formula, space group, measured, theory, remark, heat of formation [eV/atom]
hexagonal Ba2 Bi1 Li2 Sb1, "P-6m2, #187", -, PET-OMat-S (machine-learned potential), -, -0.88
B2 VRu, "Pm-3m, #221", -, BLYP, doubtful: it includes the strain energy of another functional's geometry, -0.20
A15 Ta3Sn, -, -, r2SCAN, -, -0.08
HgP2, Pna21, -, LDA, doubtful: it includes the strain energy of another functional's geometry, 0.00
orthorhombic La1 Pd1 Sn2, "Cmcm, #63", -, PBEsol, -, -0.83
trigonal Cu2 Ir1, "P-3m1, #164", -, r2SCAN-L, -, 0.05
tetragonal Au1 Pd1 Si2 Sr1, "I-4m2, #119", -, r2SCAN, -, -0.64
trigonal Ga1 In7 S3 Se5, "P3m1, #156", -, PET-OMAD-S+D3(BJ) (machine-learned potential), -, -0.48
TiNb2Ga4, I4/mmm, -, HSE06, doubtful: it includes the strain energy of another functional's geometry, -0.39
Cu4LaSb3O4S2Se2, I4mm, -, vdW-DF-cx, doubtful: it includes the strain energy of another functional's geometry, -1.05
monoclinic Ba1 Cd4 Pd4 Sr5, "C2, #5", -, PBEsol, doubtful: it relaxed to a cell whose proportions differ from the given one's by over 8%, -0.41
hexagonal Cr3 Nb2 Si1, "P6_3/mmc, #194", -, PBEsol, -, -0.37
rhombohedral Cd2 Hg1 Mg1 Te4, "R3m, #160", -, HSE06, -, -0.63
Cu2CdSiS4, Pmn21, -, r2SCAN, -, -0.65
cubic Al1 Ga3 Li8 Rh4, "P-43m, #215", -, PBEsol, -, -0.45
Mg3Zn3S4Se2, Cm, -, AM05, doubtful: it includes the strain energy of another functional's geometry, -0.99
hexagonal In3 Rh1 Sn2 Sr3, "P-62m, #189", -, TM, doubtful: it includes the strain energy of another functional's geometry, -0.54
tetragonal Pd7 V1, "I4/mmm, #139", -, r2SCAN, -, -0.18
tetragonal Pt8 Si1, "I4/mmm, #139", -, SOGGA, -, -0.20
CuSn4, Ccce, -, PBEsol, -, -0.03
Zn4Si3GeO12, R3, -, PBEsol, -, -2.00
tetragonal Ag1 Al1 Hg2 Te4, "I-42m, #121", -, GAM, -, -0.05
RhCo2Pt, I-4m2, -, r2SCAN-L, doubtful: it includes the strain energy of another functional's geometry, 0.00
CdHg3Mg2O6, P1, -, MACE-MPA-0 (machine-learned potential), -, -1.28
tetragonal K1 La1 Na1 Nb1 O5, "P4/nmm, #129", -, MS0, doubtful: it includes the strain energy of another functional's geometry, -2.91
In3Ti2SnO6, C2/m, -, MACE-MPA-0 (machine-learned potential), -, -1.49
tetragonal Si2 Ta1 Ti2, "P4/mbm, #127", -, PBEsol, -, -0.81
TaS3, P21/m, -, PET-OMat-S (machine-learned potential), doubtful: it includes the strain energy of another functional's geometry, -0.78
tetragonal Au1 Ga1 Sr4, "P4/mmm, #123", -, SOGGA, doubtful: it includes the strain energy of another functional's geometry, -0.33
α-As2Te3, C2/m, formation enthalpy = -9 kcal/mol (298 K), rev-vdW-DF2, -, -0.02
tetragonal Bi1 Hf2 Sb1 Ti2, "I4mm, #107", -, SevenNet-0 (machine-learned potential), -, -0.38
orthorhombic Co2 Fe1 Ge2, "Pmma, #51", -, optB86b-vdW, doubtful: it includes the strain energy of another functional's geometry, -0.18